DFT results

SiOCH, modeled as methylated amorphous SiO₂ with 2.8 Si-CH₃ and 1.4 OH per nm², hexamethyldisilazane adsorbed, lateral cell area: 1.45 nm²; r²SCAN+rVV10 (remark: one patch of a glass that a learned potential made; the slab may have a lower form); nearest-neighbor distance from the molecule's N to surface H: 1.75 Å; q_Bader of the adsorbed molecule: 0.07 e